Simulation summary

## cesium dinitramide (CsN3O4) in Pca21, (110) surface plane, NO termination above O, half a plane of N4O2 and Cs
DFT-r2SCAN results
E − E_VBM of occupied surface states: 0.46 eV
half the trace of the surface stress tensor (tensile positive): 0.0 N/m

## TaVO4 in I41md, (100) surface, ending in O over TaVO2
r2SCAN+U results
μ_loc (topmost V atoms): 1.47 μ_B